Calculated properties

When Zn2P2O7 (C2/c) is measured, the formation enthalpy is -600 kcal/mol (single crystal, 298.15 K). beta-zinc pyrophosphate [#12] was studied in GAM, where its E_f equals -1.87 eV/atom.
In3NP2 [#119] was studied in r²SCAN, where its E_f equals -0.16 eV/atom.
Within PET-MAD-S 1.6 (machine-learned potential), CuInZr6 [#200] is found to have an E_f of -0.13 eV/atom.
KAgZn3O4 [Cm] was studied in r²SCAN, where its E_f equals -1.31 eV/atom.
KMgCuS2 [P2/c] was studied in MS-B86bl (remark: doubtful: it includes the strain energy of another functional's geometry), where its E_f equals -0.99 eV/atom.
AsCaLi [#139] was studied in HSE, where its E_f equals -0.99 eV/atom.
Within GGA-PBEsol, CsH2I [#59] is found to have an E_f of -0.85 eV/atom.
Within AM05, Ba2BiCaNa3P2 [#38] (remark: doubtful: it includes the strain energy of another functional's geometry) is found to have an E_f of -0.71 eV/atom.
Within MS0, AlLa3Mg3Zn2 [#189] is found to have an E_f of -0.29 eV/atom.
ScLiGaAl [Pmmm] was studied in HSE, where its E_f equals -0.42 eV/atom.
stannite copper cadmium germanium selenide [#121] was studied in r²SCAN, where its E_f equals -0.42 eV/atom.
NbZnI4 [C2/m] was studied in rev-vdW-DF2 (remark: doubtful: it includes the strain energy of another functional's geometry), where its E_f equals -0.62 eV/atom.